Simulation summary

Compound, Symmetry, Case, Functional, Remark, Result
cubic BaO₆SrTiZr, "F4̄3m, no. 216", "biaxial ε_∥ = +1%, (001) plane", rigid-ion Morse (force field), -, "E_strain 2.358 meV/atom; average in-plane normal stress (+ tensile, − compressive) 2.751 GPa"
monoclinic ordered GaSe₀.₈₇₅S₀.₁₂₅, "Cm, no. 8", applied [100]–[010] shear of +1.5%, PBE+D3(BJ), -, E_strain 0.585 meV/atom; shear stress 0.527 GPa
rhombohedral Al₂LaLuO₆, "R32, no. 155", "biaxial ε_∥ = +2.4%, (0001) plane", DFT (PBEsol), doubtful, E_strain 16.54 meV/atom
monoclinic CGe₇Si₈, "C2, no. 5", "biaxially strained by +1.5% in the (001) plane, cell otherwise fixed", DFT (PBEsol), -, "E_strain 5.743 meV/atom; average in-plane normal stress (+ tensile, − compressive) 3.106 GPa"
21R-CSi, -, "biaxial ε_∥ = +0.8%, (0001) plane", Tersoff (force field), -, "E_strain 2.418 meV/atom; average in-plane normal stress (+ tensile, − compressive) 4.604 GPa"
B1 PbTe, -, -1.2% strain applied along the [001] axis, GFN1-xTB (tight binding), -, E_strain 4.551 meV/atom; uniaxial tensile stress (negative in compression) -4.087 GPa
tetragonal AuMn₄Zn₃, "P4/mmm, no. 123", +0.5% strain applied along the [100] axis, MACE-MPA-0 (machine-learned potential), -, E_strain -0.006 meV/atom; uniaxial tensile stress (negative in compression) -0.026 GPa
rhombohedral Cd₅SSe₆Zn₂, "R3m, no. 160", "biaxial ε_∥ = +4.5%, (101̄0) plane", DFT (PBEsol), doubtful, E_strain 26.15 meV/atom
trigonal ordered Sn₀.₃₇₅Ge₀.₆₂₅, "P3m1, no. 156", +2% strain applied along the [11̄00] axis, DFT (PBE), -, E_strain 2.596 meV/atom; uniaxial tensile stress (negative in compression) 1.592 GPa
trigonal CuInP₂Se₆, "P3̄1c, no. 163", "biaxial ε_∥ = -0.75%, (0001) plane", SevenNet-0+D3(BJ) (machine-learned potential), -, "E_strain 0.588 meV/atom; average in-plane normal stress (+ tensile, − compressive) -0.568 GPa"
LiBiV2O7, C2, +0.8% uniaxial strain along [001], MACE-MPA-0 (machine-learned potential), -, E_strain 0.193 meV/atom; uniaxial tensile stress (negative in compression) 0.529 GPa
WMo3S4Se4, P3m1, "+3% uniaxial strain along [11-20], other dimensions held", PET-MAD-S 1.6+D3(BJ) (machine-learned potential), -, E_strain 10.04 meV/atom; uniaxial tensile stress (negative in compression) 5.490 GPa